[DFT (LDA)] GaInPSb (R3m, no. 160), (11-20) surface plane, 8.5 Å thick (remark: doubtful: it includes the strain energy of another functional's geometry): surface formation energy = 0.7 J/m²
[LAK] alpha-cristobalite GeO2 (P41212), (001) surface, 9.1 Å film: ionization potential = 8.5 eV